Calculated properties

compound; system; theory; remark; result
gaseous [Ga(NMe2)3]2; -; PBE0-D3(BJ); -; "permanent dipole moment 0.77 D; HOMO level -5.46 eV; computed H-L gap 5.14 eV; ZPVE 1299.5 kJ mol⁻¹; standard-state entropy at 298 K 789 J/(mol K); harmonic frequency of the mode with the highest IR intensity 2936 1/cm"
gas-phase ligand exchange MoH2Cp2 + SiH2Cl2 → MoHCp2Cl + SiH3Cl; -; PBE0-D3(BJ)//ωB97X-D3(BJ); not checked against measurements; enthalpy change of the reaction at 298 K 34.3 kJ mol⁻¹
an extra Ga atom in borosilicate glass with four B to 15 Si; charge +3, mean over cells' lowest sites; DFT-r2SCAN; the glass is a bond-switching model; "net atomic charge of Ga from Bader analysis 2.03 e; M_tot 0 Bohr magnetons"
AlH3I(a) → AlH2I(a) + H(a) on Al3Sc(111)-Al/Sc; -; harmonic transition-state theory on rev-vdW-DF2; "this method missed its lab check on barriers; a pose with a barely broken bond is lower; the saddle has no imaginary mode on a rigid slab"; "base-10 logarithm of the forward reaction rate constant in s⁻¹ at 200 °C 12.4; base-10 logarithm of the forward reaction rate constant in s⁻¹ at 300 °C 12.4; base-10 logarithm of the forward reaction rate constant in s⁻¹ at 400 °C 12.4"
melt-quenched amorphous InGaZnO4 (quench rate 3 K/ps); "O atom (bonded to 1 Ga and 3 Zn; 2.99 Å from the defect) at an O vacancy holding one H (charge -1; as H on metal; the missing O was bonded to 2 In and 1 Zn; nearest metals In at 1.8 Å, In at 1.8 Å, Zn at 2.0 Å, Ga at 3.0 Å and Ga at 3.4 Å)"; LAK on r2SCAN geometries; "such values missed their lab check; a learned potential made the glass; metals trap two of the electrons, and in HSE06 such forms are almost never as stable as charge +1"; C_Q (e²qQ/h) of ¹⁷O 3.08 MHz
isolated K⁰–K⁰ atom pair; lowest electronic state found, the interaction energy over the bare nuclei's repulsion; scalar-relativistic r2SCAN; not checked against measurements; "V(r)/[Z₁Z₂e²/(4πε₀r)] at a separation of 3 Å 4.47e-05; V(r)/[Z₁Z₂e²/(4πε₀r)] at a separation of 3.25 Å -8.72e-05"
amorphous In2O3; "O atom (bonded to 4 In; 3.74 Å from the defect) at an O vacancy (charge +2; the missing O was bonded to 4 In; nearest metals In at 2.0 Å, In at 2.4 Å, In at 2.5 Å, In at 2.7 Å and In at 3.2 Å)"; LAK on r2SCAN geometries; "such values missed their lab check; a learned potential made the glass; includes a lasting rearrangement of the glass"; C_Q (e²qQ/h) of ¹⁷O 4.89 MHz
Si on W's site in free-standing monolayer 2H-WSe2; -; r2SCAN+rVV10; -; favoured charge state q for EF in the middle of the gap 0.00 e